DFT results

Within r2SCAN, the (100) surface of SrLa2Sn2 in P4/mbm (13.5 Å film) is found to have a DOS near E_F (about ±0.2 eV) of 0.626 states/eV per atom.
The (100) facet of YCuBC in P4/nmm (7.1 Å film) was studied in LDA, where its DOS near E_F (about ±0.2 eV) equals 0.412 states/eV per atom.
Within PBEsol, a slab cut parallel to the (10-10) plane of FeB2 (iron boride) (about 10 Å thick, with Mn for the outermost Fe) is found to have a DOS near E_F (about ±0.2 eV) of 0.360 states/eV per atom, a spin polarization near E_F of 2.16 % and a highest spin moment of any atom of 1.033 μB.
Within PBEsol, the (100) surface of Mn2Zr2CGe2 in I4/mmm (7.6 Å film) is found to have a DOS near E_F (about ±0.2 eV) of 0.739 states/eV per atom, a spin polarization near E_F of -4.63 % and a highest spin moment of any atom of 2.044 μB.
Within HSE03, HfZr4CN4 in Imm2 is found to have a DOS near E_F (about ±0.2 eV) of 0.284 states/eV per atom.
Ti3Ir2Ge3 (titanium iridium germanide) in P-62m was studied in PBEsol, where its DOS near E_F (about ±0.2 eV) equals 0.739 states/eV per atom.
Within LDA, Sc4CNO2 in I4/mmm is found to have a DOS near E_F (about ±0.2 eV) of 0.191 states/eV per atom.
Within PBEsol, a slab cut parallel to the (100) plane of YZrAs (yttrium zirconium arsenide) (about 8 Å thick (on the ordered crystal's own axes), with Er for the outermost Y) is found to have a DOS near E_F (about ±0.2 eV) of 1.947 states/eV per atom, a spin polarization near E_F of -49.32 % and a highest spin moment of any atom of 2.394 μB.